Simulation summary

HSE06 with spin–orbit coupling run on cubic Sc2GeSe4 (Fd-3m), free holes finished: Seebeck coefficient at 300 K (doping 1e+18 per cm³) = 596 μV/K, Seebeck coefficient at 300 K (doping 1e+19 per cm³) = 399 μV/K, Seebeck coefficient at 300 K (doping 1e+20 per cm³) = 216 μV/K, Seebeck coefficient at 300 K (doping 1e+21 per cm³) = 69 μV/K
r2SCAN+U run on rhombohedral VCr2AlO6 (R3), at 300 K finished: frequency below which heat is carried in 100 nm grains (50%) = 153 cm-1, frequency below which heat is carried in 100 nm grains (90%) = 294 cm-1
r2SCAN meta-GGA run on orthorhombic ZnCa2As2 (Cmc2_1), at 600 K finished: lattice thermal conductivity within one 100 nm grain (a) = 1.5 W/(m K), lattice thermal conductivity within one 100 nm grain (b) = 0.79 W/(m K), lattice thermal conductivity within one 100 nm grain (c) = 1.1 W/(m K)
r2SCAN meta-GGA run on orthorhombic sodium zinc orthosilicate (Pna2_1) finished: elastic constant (C11) = 111 GPa, elastic constant (C12) = 38.8 GPa, elastic constant (C13) = 90.8 GPa, elastic constant (C22) = 117 GPa, elastic constant (C23) = 70.6 GPa, elastic constant (C33) = 147 GPa
r2SCAN meta-GGA run on rhombohedral AlCr3Nb2 (R-3m) finished: phonon energy below which half of the resistivity at 77 K lies = 20 meV
r2SCAN+U+rVV10 run on CdI2-type VCl2 (P-3m1), at 600 K finished: lattice thermal conductivity (a) = 8.0 W/(m K), lattice thermal conductivity (b) = 8.0 W/(m K), lattice thermal conductivity (c) = 0.78 W/(m K)
r2SCAN with spin–orbit coupling run on rhombohedral RhBO3 (R-3c), conduction-band electrons (remark: The undoped crystal's own electrons and holes change the coefficient by 10 μV/K or more up to 10¹⁸ per cm³ at 900 K, and the second set's often at heavier doping and lower temperature too. Those values hang on the gap, and on giving electrons and holes the same relaxation time. r2SCAN usually makes a gap too narrow. HSE06 gives these bands a gap of 3.13 eV) finished: highest power factor over relaxation time (300 K) = 29 ×10¹⁰ W/(m K² s), highest power factor over relaxation time (600 K) = 60 ×10¹⁰ W/(m K² s), highest power factor over relaxation time (900 K) = 74 ×10¹⁰ W/(m K² s)
r2SCAN+U run on triclinic V2OF5 (P1) finished: volume = 12.5 Å³/atom
HSE06 with spin–orbit coupling run on Cd4TeSe2S (I-42m) finished: undoped conductivity over relaxation time (a, 900 K) = 0.00061 ×10¹⁸ per Ω m s, undoped conductivity over relaxation time (c, 900 K) = 0.00063 ×10¹⁸ per Ω m s
r2SCAN with spin–orbit coupling run on trigonal AlInMgF6 (P312), free holes finished: Seebeck coefficient at 300 K (doping 1e+18 per cm³) = 618 μV/K, Seebeck coefficient at 300 K (doping 1e+19 per cm³) = 421 μV/K, Seebeck coefficient at 300 K (doping 1e+20 per cm³) = 230 μV/K, Seebeck coefficient at 300 K (doping 1e+21 per cm³) = 86 μV/K
r2SCAN+rVV10 run on HfTeSe (C2/m), at 300 K finished: median speed (heat carriers along the worst direction) = 1.1 km/s, median lifetime (heat carriers along the worst direction) = 72 ps
r2SCAN+rVV10 run on orthorhombic ZnBaCl4 (Pnna) finished: rms displacement at 298 K (Ba, a) = 0.124 Å, rms displacement at 298 K (Ba, b) = 0.136 Å, rms displacement at 298 K (Ba, c) = 0.142 Å, rms displacement at 298 K (Zn, a) = 0.128 Å, rms displacement at 298 K (Zn, b) = 0.169 Å, rms displacement at 298 K (Zn, c) = 0.155 Å